Computed values

[rev-vdW-DF2] CH2NC(CH3)NC* → CHNC(CH3)NC* + H* on Rh(111) (remark: this method missed its lab check): forward barrier E_a,fwd, referenced to the adsorbed reactant = 0.37 eV
[ωB97M-V//ωB97X-D3(BJ)] Cl⁻ + RhFCl⁺ ion-pair channel of gas-phase RhFCl2 under electron impact (remark: not checked against measurements; a ground state's spin is unsure): 0 K thermochemical threshold energy = 8.88 eV
[RPBE//rev-vdW-DF2] the reaction AlClF* → AlCl* + F* on Al-terminated RuAl(100): forward barrier E_a,fwd, referenced to the adsorbed reactant = 0.56 eV
[r2SCAN+rVV10] TiO2:Sc (rutile, 2 Sc_Ti + 1 V_O in 8 f.u.), most stable of the arrangements considered, (001) epilayer, +2% equibiaxial strain, symmetry Imm2, ideal rutile lattice directions, a no longer than b (remark: not checked against measurements; undoped rutile TiO2 comes out much too soft; includes local shifts around the defects): average Ti polar off-centering along a = 0.059 Å, average Ti polar off-centering along b = 0.059 Å, mean Ti polar displacement ⟨u_c⟩ = 0.000 Å, ionic contribution to the polarization based on formal charges = 7.6 μC cm⁻²
[r2SCAN+rVV10//rev-vdW-DF2] H2 adsorbate on the Hf/N-terminated HfN(100) facet (remark: the same calculation in rev-vdW-DF2 missed its lab check on binding energies; the program warned about an electronic state): G_ads (harmonic), 10 Pa, 200 °C = 0.65 eV, G_ads (harmonic), 10 Pa, 300 °C = 0.82 eV, G_ads (harmonic), 10 Pa, 400 °C = 0.99 eV
[optB88-vdW//rev-vdW-DF2] Mo(CH2CHCH2)4* → Mo(CH2CHCH2)3(CH2CHCH)* + H* on Mo(110) (remark: the same calculation in rev-vdW-DF2 missed its lab check; the barrier may be too low, as DFT didn't follow the whole path): forward barrier E_a,fwd, referenced to the adsorbed reactant = 0.61 eV, TS energy vs. gas-phase reactant = -1.55 eV
[HSE06 + Boltzmann transport with a constant mean free path] cubic Laves phase Al2Y, after r2SCAN structural relaxation (remark: the same calculation in r2SCAN missed its lab check): low-field Hall coefficient R_0 at T = 295 K = 2.53 ×10⁻¹⁰ m³/C
[rev-vdW-DF2] gaseous V(C5H5)2, from the crystal with space group P21/c, 2 formula units per primitive cell: electric dipole moment = 0.00 D, harmonic frequency of the softest vibrational mode = 10 cm⁻¹, average vanadium–carbon bond length = 2.263 Å
[PBEsol] wurtzite Al0.75Sc0.25N with Y on 16.7% of the cation sites, (0001) film at 0% biaxial strain, one quasi-random Al28Sc12Y8N48 cell (remark: not checked against measurements): c-axis longitudinal speed of sound under open-circuit conditions = 7.75 km/s
[r2SCAN+rVV10] perovskite SrTiO3 with 6 La for Sr and 6 Al for Ti in 8 formula units, one quasi-random cell, stress-free (remark: not checked against measurements): energy with respect to 0.25 SrTiO3 + 0.75 LaAlO3 in their perovskite phases = 50.0 meV per formula unit
[r2SCAN] Ga atom occupying an Ta site in amorphous Ta4N5, average over sites (remark: not checked against measurements; a learned potential made the glass; only 2 sites gave a value; sites were chosen for an easy hop of the host's atom): solute–vacancy binding energy for an adjacent Ta vacancy (positive = attraction) = 0.11 eV, migration barrier into a neighboring Ta vacancy = 0.42 eV
[HSE06] monoclinic hafnium(IV) oxide, (H_i–H_i) defect complex, charge -1, spin 1/2, about Ci symmetry, nucleus: Hf with 2 H at 2.05 to 2.49 Å and 7 O at 2.07 to 2.28 Å, 2.05 Å from the atom with the most spin, mean of 2 alike (remark: hardly checked against measurements for such a metal; this charge is never the stable one; the orbital term is left out, and may be large; the isotropic part lacks core polarization): hafnium-177 hyperfine interaction tensor eigenvalue closest to zero = 54.4 MHz, intermediate-magnitude principal value of the ¹⁷⁷Hf hyperfine tensor = 57.8 MHz, largest-magnitude principal value of the ¹⁷⁷Hf hyperfine tensor = 82.7 MHz
[B2GP-PLYP-D3(BJ)//ωB97X-D3(BJ)] gas-phase dissociative ionization e⁻ + VO(OiPr) → V(OiPr) + O⁺ + 2 e⁻ (remark: not checked against measurements): 0 K thermochemical threshold energy = 20.34 eV
[HSE06 on r2SCAN geometries] a-InZnO (In:Zn = 2:1), In atom (neighbours O at 2.07, 2.13, 2.15, 2.23 and 2.24 Å; nearest metal Zn at 3.03 Å; 2.29 Å from the defect) at an O vacancy (charge +1; the missing O was bonded to 3 In; nearest metals In at 1.8 Å, In at 2.3 Å, In at 3.4 Å, In at 3.6 Å and In at 3.7 Å) (remark: a learned potential made the glass; it may ionize in a larger cell; this form is never the stable one in HSE06): l = 0 component of the spin population in the atom's PAW augmentation sphere = 0.026 electrons, p spin population ρ_p inside the atom's PAW sphere = 0.026 electrons, d spin density integrated over the atom's PAW sphere = 0.011 electrons
[r2SCAN ΔSCF on r2SCAN+rVV10 geometries] Si(100)-(2×1):H,OH with one of each on every dimer and all OH along the same edge of the row, C atom (in CO; bonded to O, and to 2 Si of the surface) of reacted CO (inserted into a surface Si-Si bond), surface coverage 0.85 nm⁻² (remark: other products may be lower; less sure, as electrons probably drifted into a level that the hole pulls down): C 1s XPS peak position on a binding-energy scale zeroed at the adsorbate-free surface's vacuum level and calibrated with one measured line = 289.77 eV
[HISS] interstitial H near the interface of ZrO2/SiO2 on Si(001), 1.0 Å into the Si from interface 1, the upper (001) face of Si against SiO2, bonded to 2 Si at charge +1, bonded to 1 Zr at charge -1 (remark: one site in one model; a metastable level in HSE06; a lower state of another sort isn't counted; the same calculation in HSE06 missed its lab check): E_t − E_v (+1/0), Si = 1.35 eV
[PBEsol on rescaled r2SCAN geometries] rhodium aluminide (space group No. 221), freestanding 1.04-nm-thick (100)-oriented thin film, thickness 7 atomic layers, two Al-terminated surfaces, T = 300 K, I ∥ [011] (remark: not checked against measurements; the relaxation wasn't fully converged; functionals differ widely on its moments): Sharvin conductance per width G_Sh/W at a Fermi-level offset of -0.2 eV = 6.26 G₀/nm, Sharvin conductance per width G_Sh/W at a Fermi-level offset of -0.1 eV = 8.12 G₀/nm, Sharvin conductance per width G_Sh/W at a Fermi-level offset of +0.1 eV = 12.8 G₀/nm, Sharvin conductance per width G_Sh/W at a Fermi-level offset of +0.2 eV = 13.7 G₀/nm
[B3LYP-D4/C-PCM] second transition state in the aqueous cleavage of the Si-N bond of Si(NH2)2-NH in the ring Si(NH2)2NH(SiH2NH) (a cluster model of silicon nitride) by water, 3 further explicit waters, in pure water, associative path; at this point: H transfer: distance between the central Si and the leaving N = 1.956 Å, magnitude of the imaginary frequency ν‡ = 1006 cm⁻¹
[DD-RSH-CAM] CuAu-ordered GaAlAs2 (space group P-4m2), interstitial C, an ordered alloy (remark: a lower state may be missing; this method missed its lab check): (+/0) thermodynamic transition level above the valence band edge = 0.49 eV, (+/0) thermodynamic transition level below the conduction band edge = 1.55 eV
[HSE06 (partly with r2SCAN force constants) + T-matrix and Boltzmann transport] β-carborundum, Co_Si center, charge state +1, free-carrier scattering neglected, defect concentration 1 × 10²⁰ cm⁻³ (remark: the same calculation in r2SCAN missed its lab check on dopants that give free carriers; may not be converged in the phonon mesh; from a small supercell, whose images affect the defect strongly): lattice thermal conductivity κ_L at 300 K in the mass-only approximation for defect scattering = 323 W m⁻¹ K⁻¹
[r2SCAN+rVV10] monoclinic (P21/c) ZrO2 with Y on 6.25% of the cation sites and Nb on 6.25% of the cation sites, stress-free, one quasi-random Zr28Y2Nb2O64 cell: mean Z* of Y = 4.00 e, mean Z* of Zr = 5.32 e, mean Z* of Nb = 6.30 e, mean Z* of O = -2.65 e
[ωB97M(2)//PBE0-D3(BJ)] gas-phase reaction SbI3 + NH3 → SbI2(NH2) + HI (remark: not checked against measurements): ΔrH(298 K) = 88.5 kJ/mol
[ωB97M-V/SMD//B3LYP-D4] first intermediate in the aqueous cleavage of the Si-N bond of Si(OH)3-N(SiH3)2 (a cluster model of silicon nitride) by two HF, 3 further explicit waters, etchant at 1 mol/L, its parts already together, associative path; at this point: adduct: Si–N(leaving group) Wiberg bond index = 0.70, charge of the central Si in Knizia's intrinsic atomic orbital scheme = 1.88 e, q_IAO(leaving N) = -1.33 e, new-bond Si–F Wiberg index = 0.47
[r2SCAN+rVV10] TiF4 adsorbed on the clean Cu(111) surface, molecular adsorption, coverage 1.14 nm⁻²: min. d(Ti–Cu), adsorbate Ti to surface Cu = 3.58 Å, largest adsorption-induced change in Ti-F bond length = 0.011 Å